Simulation summary

compound & space group & system & method & remark & result \\
\hline
F-terminated Si$_{0.5}$Ge$_{0.5}$(100)-(2×1) surface with one F per dimer atom & - & etch step (*Ge)GeF3 + H(g) → *Ge• + GeHF3(g) (H• breaking the last Ge-Ge back bond; once the site has reacted with 2 F2), periodic surface cell, 1.22 nm² in area & rev-vdW-DF2//r2SCAN+rVV10 & not checked against measurements; its electronic state is in doubt; one random arrangement of the alloy & reaction energy (from the separated reactants to the adsorbed products, before desorption) -1.90 eV; desorption energy of the gaseous product 0.51 eV \\
reaction [La(C$_{4}$H$_{4}$O$_{6}$)(H$_{2}$O)$_{7}$]⁺ ⇌ [La(C$_{4}$H$_{3}$O$_{6}$)(H$_{2}$O)$_{6}$] + H$_{2}$O + H⁺ in aqueous solution & - & ligand, in any protonation state: L-tartrate & PBE0-D3(BJ)/SMD//B3LYP-D4 with no outer waters and a literature proton hydration energy & the same calculation in ωB97M-V/SMD missed its lab check; the method's mean absolute error on like measurements is 4.1 log units & pKa at 25 °C 11.8 \\
hexagonal La2O3 & P-3m1 & Hf on La's site next to Sr on La's site, charge +1, spin 1/2, about C1 symmetry, nucleus: Sr with 6 O at 2.41 to 2.76 Å, part of the defect, 5.46 Å from the atom with the most spin & DD-PBE0 on HSE06 geometries & a lower, rearranged state exists & quadrupole coupling eQVzz/h of ⁸⁷Sr 78.6 MHz; net spin on the atom (in its Voronoi cell) 0.000 electrons \\
MgZnSe2 & P-4m2 & Rh on Mg's site, an ordered alloy & DD-RSH-CAM & - & zero phonon line (hole capture at charge -1) 2.73 eV; relaxation energy (hole capture at charge -1) 0.42 eV; mean phonon energy (hole capture at charge -1) 22 meV; lower bound on the Huang Rhys factor (hole capture at charge -1) 19.7; classical barrier to nonradiative capture (hole capture at charge -1) 3.12 eV; emission peak if radiative (hole capture at charge -1) 2.30 eV \\
protonolysis reaction Nb(CH$_{3}$)$_{3}$Cl$_{2}$(g) + HI(g) → Nb(CH$_{3}$)$_{2}$Cl$_{2}$I(g) + CH$_{4}$(g) & - & - & ωB97X-D3(BJ) & - & activation entropy at 298 K and 1 bar (from separated reactants, singlet path) -157.0 J/(mol K); zero-point contribution to the activation enthalpy (from separated reactants, singlet path) 5.1 kJ/mol \\
single adatom of Al at a step of type A (square microfacet) on Os(0001) & - & - & RPBE & the same calculation in r2SCAN+rVV10 missed its lab check on metal adatoms & adsorption energy at the step's foot, from the free atom (negative if bound) -4.917 eV \\
Ti$_{2}$AlN & P6$_{3}$/mmc & Mn dopant on a Ti site ($\mathrm{Mn_{Ti}}$) & optB86b-vdW on r2SCAN geometries & not checked against measurements & solution energy (against bulk Mn and bulk Ti) 1.98 eV \\
Hf$_{0.5}$Zr$_{0.5}$O$_{2}$:Na (Pca2₁, 6.25% cation-site substitution, 4.69% of O sites vacant for charge balance) & - & zero stress, one Hf$_{15}$Zr$_{15}$Na$_{2}$O$_{61}$ special quasirandom structure (SQS) & HSE06 & not checked against measurements & lattice constant a 5.233 Å; lattice constant b 5.057 Å; lattice constant c 5.109 Å \\
the reaction Ni(PF3)4* → Ni(PF3)3* + PF3* on Ni/Si-terminated NiSi(111) precovered with 5.2 Cl per nm² & - & 1.54 nm² cell & rev-vdW-DF2 & this method missed its lab check on clean surfaces' barriers; the barrier may be too high, as the path starts above the reactants' lowest state; the layer rearranges into a higher form than its reference, and a lower one may exist; the search may have missed a lower arrangement of the layer; the clean surface was searched harder than the layer & energy of the transition state less that on the clean surface, both relative to the gas 0.69 eV \\
HF-induced splitting of Ti(OH)$_{2}$F-OTi(OH)$_{3}$ (TiO$_{2}$ model cluster) at its Ti–O bond under aqueous conditions & - & microsolvated by 3 extra waters, 1 mol/L etchant, metal binds the entering ligand first & ωB97M-V/SMD//B3LYP-D4 & this method missed its lab check; the change with temperature is unreliable; the metal has fewer neighbors than in many solids, so may react far more easily than its film; the metal may hold too few waters; ωB97M-V's barriers on metals are below measured ones; forms with a further bridge, which can be much lower, were left out & log10 of the Eyring rate per bond in s⁻¹ (80 °C, 1 mol/L of etchant) 5.5 \\
Ni(iPr-amd)2(ads) → Ni(CH$_{3}$CH(CH$_{3}$)NC(CH$_{3}$)NC(CH$_{3}$)CH$_{3}$)(iPr-amd)(ads) + H(ads) on CH$_{3}$CH(CH$_{2}$)CH$_{3}$-precovered (1.8 per nm²) Al/Ni-terminated NiAl(110) & - & 1.64 nm² cell, iPr-amd: N,N'-diisopropylacetamidinate & RPBE//rev-vdW-DF2 & the reactant is unbound in this method, so this means little & activation barrier from the adsorbed reactant 1.04 eV \\
CoAl & Pm-3m & under negative hydrostatic pressure & RPBE & - & hydrostatic tensile stress (at 12% mean linear strain) 27.3 GPa; hydrostatic tensile stress (at 14% mean linear strain) 28.0 GPa; hydrostatic tensile stress (at 16% mean linear strain) 28.2 GPa; hydrostatic tensile stress (at 18% mean linear strain) 27.9 GPa; hydrostatic tensile stress (at 20% mean linear strain) 27.3 GPa \\